First-principles data

Within RPBE, diffusion of the Ti vacancy along the Σ5 (210)[001] symmetric tilt grain boundary in rock-salt TiN (remark: not checked against measurements) is found to have a segregation energy from the same defect in bulk TiN (negative if bound) of -0.31 eV.